Simulation summary

Task: estimate the DFT (PBE) result for TaVNb₂Se₁₀ (Pm) (remark: doubtful: it includes the strain energy of another functional's geometry).
Answer: ΔE_mix vs. P2/m TaNbSe₅ and P2/m VNbSe₅ 0.687 meV/atom